DFT results

## amorphous InGaZnO4 quenched at 270 K/ps, O atom (bonded to 2 In, 1 Ga and 1 Zn at 1.98 to 2.34 Å), pristine, quenched model 6
LAK on r2SCAN geometries results
remark: such values missed their lab check; a learned potential made the glass
quadrupole coupling C_Q of ¹⁷O: 1.33 MHz

## a-In–Ga–Zn–O with cation ratio In:Ga:Zn = 2:3:1, O atom (bonded to 1 In and 2 Ga at 1.82 to 2.20 Å), pristine, quenched model 1
DFT (r2SCAN) results
remark: such values missed their lab check; a learned potential made the glass
quadrupole coupling C_Q of ¹⁷O: 4.68 MHz
field-gradient asymmetry η: 0.73

## amorphous indium zinc oxide with an atomic In:Zn ratio of 1:3, O atom (bonded to 1 In and 3 Zn; 2.70 Å from the defect) at interstitial H (charge -1; as H on metal; nearest metals Zn at 1.7 Å, Zn at 1.8 Å, In at 2.7 Å, Zn at 2.7 Å and Zn at 2.9 Å)
DFT (r2SCAN) results
remark: such values missed their lab check; a learned potential made the glass; usually not the lowest form at this charge
quadrupole coupling C_Q of ¹⁷O: 2.86 MHz
field-gradient asymmetry η: 0.84

## amorphous In-Ga oxide (In:Ga = 1:1), O atom (bonded to 1 In and 2 Ga; 3.17 Å from the defect) at an O vacancy (charge +2; the missing O was bonded to 1 In and 2 Ga; nearest metals Ga at 1.9 Å, In at 2.5 Å, Ga at 2.7 Å, In at 3.4 Å and Ga at 3.5 Å)
LAK on r2SCAN geometries results
remark: such values missed their lab check; a learned potential made the glass; includes a lasting rearrangement of the glass
quadrupole coupling C_Q of ¹⁷O: 4.35 MHz

## a-In–Ga–Zn–O with cation ratio In:Ga:Zn = 1:1:4, O atom (bonded to 1 In and 3 Zn; 2.99 Å from the defect) at an O vacancy (charge 0; the missing O was bonded to 1 Ga and 3 Zn; nearest metals Zn at 1.5 Å, Ga at 1.6 Å, Zn at 2.2 Å, Zn at 2.6 Å and Zn at 2.8 Å)
DFT (r2SCAN) results
remark: such values missed their lab check; a learned potential made the glass; includes a lasting rearrangement of the glass; the sign means little, as η is near 1
quadrupole coupling C_Q of ¹⁷O: -2.14 MHz
field-gradient asymmetry η: 0.98

## a-In–Ga–Zn–O with cation ratio In:Ga:Zn = 2:1:1, O atom (bonded to 2 In, 1 Ga and 1 Zn; 3.13 Å from the defect) at an O vacancy holding two H (charge 0; as two H on metals; the missing O was bonded to 1 In, 1 Ga and 2 Zn; nearest metals In at 1.9 Å, Ga at 2.0 Å, Zn at 2.1 Å, Zn at 2.2 Å and Zn at 3.6 Å)
HSE06 on r2SCAN geometries results
remark: such values missed their lab check; a learned potential made the glass
quadrupole coupling C_Q of ¹⁷O: -1.51 MHz